Simulation summary

K3AgH4 (Imm2)
functional: HLE16
mean electronic relative permittivity: 2.866
long-wavelength refractive index (mean over directions): 1.693

C8H6BrN3O2 (P-1), at 2 GPa
functional: DFT (LDA)
computed smallest direct gap: 2.807 eV

alpha′-CoFe, +1.6% [001] uniaxial strain, lateral dimensions fixed
functional: mTASK
computed band gap: 0.00 eV
expt.: unstrained CoFe (phase not stated): band gap 0 eV (metallic, no gap)

PdZn$_8$ (I4/mmm)
functional: MACE-MPA-0 (machine-learned potential)
remark: without LO-TO splitting
highest zone-center phonon frequency: 150 cm-1

Ga$_4$Al$_3$Sb$_2$As$_5$ (Imm2)
functional: hybrid DFT (HSE06)
computed smallest direct gap: 1.159 eV

Mg$_2$CdY$_3$Cu$_3$ (Amm2), -2.25% (001) biaxial strain, out-of-plane dimension fixed
functional: DFT (r2SCAN)
density of states within about 0.2 eV of the Fermi level: 0.731 states/eV per atom
energy relative to the unstrained cell: 10.96 meV/atom
mean in-plane stress, positive in tension: -3.857 GPa

CrB-type NiB
functional: DFT (r2SCAN)
computed band gap: 0.00 eV
expt.: band gap 0 eV (metallic, no gap)

Fe$_4$Ir$_2$GaSn (P-4m2)
functional: DFT (r2SCAN)
volume: 13.8 Å³/atom

Pd$_2$CuIn$_2$ (C2/m), keeping the Au$_2$CuIn$_2$ lattice
functional: DFT (PBEsol)
remark: doubtful
density of states within about 0.2 eV of the Fermi level: 0.441 states/eV per atom

Mo4Co3Ir (Pmm2)
functional: SCAN
density of states within about 0.2 eV of the Fermi level: 0.885 states/eV per atom

ZrTi$_2$MoN$_4$ (R3m)
functional: DFT (r2SCAN)
lattice constant a: 3.075 Å
lattice constant c: 30.17 Å
density: 6.836 g/cm³
mean distance to the nearest neighbour: 2.154 Å
shortest distance from Zr to its first shell of neighbours: 2.237 Å
longest distance from Zr to its first shell of neighbours: 2.240 Å

FeSnPb (Ima2), keeping the RuSnPb lattice
functional: hybrid DFT (HSE06)
density of states within about 0.2 eV of the Fermi level: 0.388 states/eV per atom
spin polarisation near the Fermi level: -22.25 %
largest spin moment on one atom: 3.001 μB

Ge$_7$Si$_6$C$_3$ (R3m), at 3 GPa
functional: GFN1-xTB (tight binding)
computed band gap: 0.00 eV

CdHgSSe (P3m1)
functional: Stillinger-Weber (force field)
lowest optical phonon at the zone centre (negative if imaginary): 64.78 cm⁻¹

Nb2Re2STe7 (P3m1)
functional: rVV10
volume: 26.4 Å³/atom

Al$_8$PAs$_3$Sb$_4$ (C2)
functional: optB88-vdW
remark: doubtful
mean electron effective mass: 0.33 m_e